Sr2PdO3 (space group #71), (1 0 0) face, 3.6 Å thick by HSE06@PBE -> calculated VBM–CBM gap 1.81 eV